Computed values

Compound & Theory & Remark & Result \\
\hline
Rh$_3$Sn electrode on HfO$_2$ & r²SCAN & a learned potential made the glass; this method failed a lab check: effective work function on HfO₂ & effective work function 4.455 eV \\
4H-SiC (0001) contacted by Cu$_2$Sb & r2SCAN with HSE06 band edges & this method failed its lab check & electron barrier 1.36 eV; hole barrier 1.78 eV \\
Si (111) contacted by CoSi & r²SCAN & - & interface energy 1.52 J/m² \\
Fd-3m MgAl2O4(100) on I-42d MgGeP2(001) & r2SCAN+rVV10 & - & shortest distance across 1.83 Å \\